Computed values

| Compound | Space group | System | Functional | Remark | Result |
|---|---|---|---|---|---|
| SrMgAg2In2 | P-3m1 | - | WC | - | density of states within about 0.2 eV of the Fermi level 0.427 states/eV per atom |
| ZrTiSe$_2$Te$_2$ | P3m1, no. 156 | - | optB88-vdW | - | density of states within about 0.2 eV of the Fermi level 0.354 states/eV per atom |
| Zr5TaIr2 | P-4m2 | - | LAK | - | density of states within about 0.2 eV of the Fermi level 1.044 states/eV per atom |
| Sr$_2$Pd$_2$Ag | Immm, no. 71 | sheared by +1.5% between the [010] and [100] axes | r²SCAN | - | density of states within about 0.2 eV of the Fermi level 0.307 states/eV per atom; energy relative to the unstrained cell 0.598 meV/atom; shear stress 0.524 GPa |
| Nb$_2$Ti$_2$CN$_3$ | Pm, no. 6 | with the lattice vectors of Nb$_2$W$_2$CN$_3$ | optB88-vdW | - | density of states within about 0.2 eV of the Fermi level 0.654 states/eV per atom; spin polarisation near the Fermi level 8.73 %; largest spin moment on one atom 0.286 μB |
| InNbCu$_4$ | F-43m, no. 216 | - | r²SCAN | doubtful | density of states within about 0.2 eV of the Fermi level 0.511 states/eV per atom; largest spin moment on one atom 1.407 μB |
| SrMn$_2$Sb$_2$ | P-3m1, no. 164 | (0001) plane strained biaxially by +1% | r²SCAN | not the ground state; doubtful: it relaxed to a cell whose proportions differ from the given one's by over 8% | density of states within about 0.2 eV of the Fermi level 0.208 states/eV per atom; spin polarisation near the Fermi level -57.89 %; largest spin moment on one atom 4.597 μB; energy relative to the unstrained cell 1.699 meV/atom; mean in-plane stress, positive in tension 0.922 GPa |
| Au | Fm-3m | -3% uniaxial strain along [001] | HISS | - | density of states within about 0.2 eV of the Fermi level 0.220 states/eV per atom; mean Fermi velocity 17.33 10⁵ m/s; energy relative to the unstrained cell 2.365 meV/atom; uniaxial stress, positive in tension -1.298 GPa |
| Ta5Mo | P-3m1 | - | r²SCAN | - | density of states within about 0.2 eV of the Fermi level 1.087 states/eV per atom |
| MgIr2Sn2 | P-3m1 | +1.5% biaxial strain in the (11-20) plane, other dimensions held | GGA-PBEsol | - | density of states within about 0.2 eV of the Fermi level 0.414 states/eV per atom; energy relative to the unstrained cell 8.372 meV/atom; mean in-plane stress, positive in tension 4.621 GPa |
| PtTe$_5$ | P2/m, no. 10 | sheared by +2.25% between the [010] and [100] axes | GGA-PBEsol | - | density of states within about 0.2 eV of the Fermi level 0.312 states/eV per atom; energy relative to the unstrained cell 1.688 meV/atom; shear stress 0.862 GPa |
| L12 TiPt$_3$ | Pm-3m, no. 221 | +2% strain applied along the [111] axis | LAK | - | density of states within about 0.2 eV of the Fermi level 0.352 states/eV per atom; mean Fermi velocity 2.697 10⁵ m/s; energy relative to the unstrained cell 6.012 meV/atom; uniaxial stress, positive in tension 6.054 GPa |